Computed values

| compound | space group | system | functional | remark | result |
|---|---|---|---|---|---|
| amorphous multicomponent oxide with In, Ga and Zn cations in a mole ratio of 1:3:2 | - | O atom (bonded to 2 In and 2 Ga; 2.34 Å from the defect) at an O vacancy holding one H (charge +1; as H on metal; the missing O was bonded to 1 In, 1 Ga and 2 Zn; nearest metals Ga at 1.7 Å, Zn at 2.1 Å, Zn at 2.3 Å, In at 2.8 Å and Ga at 3.5 Å) | LAK on r2SCAN geometries | such values missed their lab check; a learned potential made the glass | quadrupole coupling C_Q of ¹⁷O 1.02 MHz |
| the rock-salt ZrN(001) / bcc Mo(110) junction | - | listed from the bottom up, matched at 4:6 surface cells, strained by up to 1.5%, each crystal's close-packed rows turned from the last one's by 11° | r2SCAN + Landauer transport | this method missed its lab check on sharp joins of pure metals; an idealized interface | specific resistance 1.86 fΩ m²; mean electron reflection probability (incident from the lower ZrN) 65.7 %; mean electron reflection probability (incident from the upper Mo) 68.9 %; Landauer conductance per area 0.3624 ×10¹⁵ S/m² |
| shorted Al0.67Sc0.33N thin-film capacitor (wurtzite structure, (0001) orientation) with TiB2(0001) electrodes terminated by titanium | - | 8 cation planes thick, ordered alloy with zigzag chains of the rarer cation, AlB2-type TiB2 strained to fit the film, abrupt single-domain model, at the interface that the polarization points toward | r2SCAN+rVV10 | not checked against measurements; the electrode is strained by up to 6.8% | distance from the film's outermost cations to the electrode's first plane 2.66 Å; buckling of the electrode's first plane 0.21 Å; Bader charge of the nearer half of the electrode 0.64 e/nm²; mean Bader charge of the film's outermost N -2.23 e; greatest height of the film's N beyond its outermost cations -0.52 Å |
| bare W(110) slab | - | reaction [C4H3N]H* + HfCp(NMe2)3 → [C4H3N]Hf(C5H5)(NMe2)2* + HNMe2 (HfCp(NMe2)3 = (cyclopentadienyl)tris(dimethylamido)hafnium) at a full inhibitor layer of pyrrole (bound by pyrrole → C4H4N* + ½ H2; 4.7 per nm²), in-plane cell area 1.48 nm², pressure of the gas 10 Pa | transition-state theory on r2SCAN+rVV10 | not checked against measurements; an unconfirmed saddle; with estimated vibrations | log10 of the net rate per site in s⁻¹, ignoring competing reactions (150 °C) -12.5; log10 of the net rate per site in s⁻¹, ignoring competing reactions (250 °C) -11.5; log10 of the net rate per site in s⁻¹, ignoring competing reactions (350 °C) -10.8 |
| amorphous multicomponent oxide with In, Ga and Zn cations in a mole ratio of 5:1:6 | - | O atom (bonded to 3 In and 1 Zn at 2.06 to 2.24 Å), defect-free, melt-quenched sample 4 | HSE06 on r2SCAN geometries | such values missed their lab check; a learned potential made the glass | quadrupole coupling C_Q of ¹⁷O 2.34 MHz |
| the reaction cyclo[C(CCH)CCCHCH]* → CHCC(C)CHCHC* on Ir(211) | - | - | harmonic transition-state theory on rev-vdW-DF2 | this method missed its lab check on barriers | log10 of the forward rate constant in s⁻¹ (200 °C) 3.5; log10 of the forward rate constant in s⁻¹ (300 °C) 5.2; log10 of the forward rate constant in s⁻¹ (400 °C) 6.4; log10 of the backward rate constant in s⁻¹ (300 °C) 1.9 |
| Ru(0001) with one hcp-bound O atom per four top-layer Ru atoms (2×2 periodicity) | - | F atom (bonded to 2 Ru of the surface) of reacted SF6 (split into F3S (with no bond to the surface) and 3 × F (on Ru)), adsorbed at a surface density of 0.99 × 10¹⁴ per cm² | r2SCAN+rVV10 | other products may be lower | shortest bond length F-Ru (to the surface) 2.12 Å; longest bond length F-Ru (to the surface) 2.21 Å; height above the adsorbate-free surface's top heavy atom 0.5 Å |
| intermediate for Si-C bond breaking in SiCN wet etching by aqueous F⁻ (cluster model Si(NH2)3-CH2SiH3) | - | 3 further explicit waters, etchant at 1 mol/L, associative path; at this point: adduct | ωB97M-V/SMD//B3LYP-D4 | - | Si-C Wiberg bond order (bond to the leaving group) 0.71; intrinsic atomic orbital charge on the central Si 1.69 e; intrinsic atomic orbital charge on the leaving C -1.10 e; Si-F Wiberg bond order (new bond) 0.41 |
| gas-phase dissociative electron attachment e⁻ + ZrCp2Cl2 → ZrCp2Cl⁻ + Cl | - | - | B2GP-PLYP-D3(BJ)//ωB97X-D3(BJ) | not checked against measurements; a ground state's spin is unsure | thermochemical threshold energy at 0 K 3.91 eV |
| Sc5Rh2In4 | #55 | after r2SCAN structural relaxation, unit cell with c < a < b | LAK + Boltzmann transport with a constant mean free path | the same calculation in r2SCAN missed its lab check; so anisotropic that a polycrystal's value can lie far from the mean | apparent carrier density from the size of the mean Hall coefficient at 295 K 3.77 ×10²² cm⁻³; Hall mobility at 295 K per nm of mean free path 0.734 cm²/(V s) |
| gas-phase reaction RuCpH(CO)2 → RuH(CO)2 + Cp | - | - | PBE0-D3(BJ) | - | shortest Ru-C distance to the leaving ligand in the reactant 2.256 Å; longest Ru-C distance to the leaving ligand in the reactant 2.273 Å; total Wiberg-Mayer bond order to the leaving ligand 1.09; Bader charge on the leaving ligand in the reactant -0.21 e; electronic dissociation energy to unrelaxed fragments 514 kJ/mol |
| Pd–Hg pair (neutral atoms, isolated) | - | lowest state found, referenced to the free atoms | scalar-relativistic r2SCAN | not checked against measurements | interaction energy (1.5 Å apart) 34.59 eV; interaction energy (1.6 Å apart) 21.99 eV; interaction energy (1.8 Å apart) 8.122 eV; interaction energy (2 Å apart) 2.235 eV; interaction energy (2.2 Å apart) -0.071 eV; interaction energy (2.4 Å apart) -0.822 eV |
| oxygen vacancy in low-density amorphous InGaZnO4 (4.75 g/cm³) | - | S3 (168-atom structural model) | r2SCAN + transition-state theory | a learned potential made the glass; not checked against measurements | activation energy of the defect's diffusivity (charge +2, 100 to 400 °C) 1.63 eV; log10 of the diffusivity's Arrhenius prefactor in cm²/s (charge +2, 100 to 400 °C) 0.4 |
| amorphous multicomponent oxide with In, Ga and Zn cations in a mole ratio of 1:1:4 | - | Ga atom (bonded to 4 O at 1.81 to 1.87 Å) (the lower in coupling of 2 such), defect-free, melt-quenched sample 3 | r2SCAN | such values missed their lab check; a learned potential made the glass | quadrupole coupling C_Q of ⁷¹Ga -10.9 MHz; field-gradient asymmetry η 0.55 |
| arsenic-doped 4H-SiC (P6_3mc) with [As_C] = 7.6×10²⁰ cm⁻³ (1.56% of that sublattice) | - | dopants: neutral and periodic, site: hexagonal, neighbors: 4 Si, lattice: undoped r2SCAN, site symmetry: 3m, SOC: off | r2SCAN | not checked against measurements; another form is close in energy, and other methods may prefer it | shift of the valence band edge on doping (aligned at the host's cores) 0.031 eV; spectral weight kept by the valence band edge 93 %; share of the valence band edge on As 4.5 %; shift of the conduction band edge on doping (aligned at the host's cores) -0.076 eV; spectral weight kept by the conduction band edge 93 %; share of the conduction band edge on As 1.4 % |
| gaseous Co(allyl) | - | name: (allyl)cobalt | ωB97X-D3(BJ) | - | shortest Co-C distance (center to ligand) 1.959 Å; longest Co-C distance (center to ligand) 2.094 Å |
| Ge-H bond oxidation by H2O2 in water (SiGe cluster model Ge(SiH3)F2-H) | - | stepwise oxidation mechanism, 3 additional explicit waters, etchant concentration 1 mol/L | B3LYP-D4/C-PCM | this method missed its lab check; ωB97M-V's barriers for Ge and SiGe are far above those from measured etch rates | Gibbs energy rise at 25 °C (between the two points that set ωB97M-V's barrier) 115.6 kJ/mol |
| orthorhombic Pca2_1 Hf0.5Zr0.5O2 with Y and Ga on 3.12% and 3.12% of the cation sites and compensating V_O on 1.56% of the O sites | - | cell relaxed to zero stress, single Hf15Zr15YGaO63 SQS, all units switched together via the tetragonal structure | r2SCAN+rVV10 | not checked against measurements | switching barrier 41.2 meV per formula unit; energy of the reversed state relative to the start, with the dopants left in place 23.1 meV per formula unit; spontaneous polarization (half the charge switched along c) 47.7 μC/cm² |
| gas-phase reaction Ir(Me-amd)(CO) + NH3 → IrH(Me-amd)(NH2)(CO) | - | Me-amd: N,N'-dimethylacetamidinate | transition-state theory with Eckart tunneling on r2SCAN-D4//ωB97X-D3(BJ) | the same calculation in ωB97M-V missed its lab check on rates; overstated, as the saddle lies below the reactants; may be far slower at low pressure | log10 of the rate constant in cm³ molecule⁻¹ s⁻¹ (100 °C, high-pressure limit) -9.3; log10 of the rate constant in cm³ molecule⁻¹ s⁻¹ (200 °C, high-pressure limit) -9.2; log10 of the rate constant in cm³ molecule⁻¹ s⁻¹ (300 °C, high-pressure limit) -9.2; log10 of the rate constant in cm³ molecule⁻¹ s⁻¹ (400 °C, high-pressure limit) -9.3 |
| 4H-SiC | - | Te_C center, polytype 4H, cubic (k) C lattice site, charge state q = +2 | r2SCAN | - | distance from Te to Si (the 3 nearest Si) 2.34 Å; stretching force constant between Te and Si (the 3 nearest Si) 14.8 eV/Å²; distance from Te to Si (the 4th nearest Si) 2.38 Å; stretching force constant between Te and Si (the 4th nearest Si) 11.9 eV/Å² |
| aqueous cleavage of the As-O bond of As(OH)2-OAs(OH)2 (a cluster model of the native oxide of a III-V compound of As) by water | - | associative pathway in pure water, 3 extra explicit H2O | r2SCAN-D4/SMD//B3LYP-D4 | this method missed its lab check | Gibbs energy barrier at 25 °C (largest rise from the reactants or any minimum reached first) 70.7 kJ/mol; log10 of the Eyring rate per bond in s⁻¹ (25 °C, in pure water) 0.4 |
| monoclinic HfO2 | - | (Y_Hf + Va_O) complex, charge 0, spin 1/2, on the O site with 3 Hf at a mean 2.08 Å, about C1 symmetry, nucleus: Y with 6 O at 2.14 to 2.29 Å, part of the defect, 4.03 Å from the atom with the most spin | r2SCAN on HSE06 geometries | hardly checked against measurements for such a metal; the isotropic part lacks core polarization | isotropic ⁸⁹Y hyperfine coupling a -46.0 MHz; axial ⁸⁹Y hyperfine coupling b (A∥ = a + 2b) -5.12 MHz |
| amorphous multicomponent oxide with In, Ga and Zn cations in a mole ratio of 2:2:1 | - | O atom (bonded to 2 In and 2 Ga; 2.52 Å from the defect) at interstitial H (charge -1; as H on metal; nearest metals Ga at 1.8 Å, In at 1.9 Å, Ga at 2.8 Å, In at 3.1 Å and In at 3.3 Å) | r2SCAN | not checked against measurements; a learned potential made the glass; usually not the lowest form at this charge; without the cell's charged background, about 0.2 eV higher per unit of positive charge; with the core hole its sign may differ | initial-state O 1s binding-energy shift (relative to its element's mean in the defect-free film) 0.81 eV; initial-state O 1s binding-energy shift (relative to the same atom without the defect) -0.18 eV |
| post-reaction complex for the gas-phase silyl transfer WBr5 + Si2H6 → W(SiH3)Br4 + SiH3Br | - | doublet state | ωB97X-D3(BJ) | - | W-Br distance (bond that the reaction breaks) 4.04 Å; W-Br Mayer bond order (bond that the reaction breaks) 0.03; Si-Si distance (bond that the reaction breaks) 4.06 Å; Si-Si Mayer bond order (bond that the reaction breaks) 0.00; W-Si distance (bond that the reaction forms) 2.39 Å; W-Si Mayer bond order (bond that the reaction forms) 1.04 |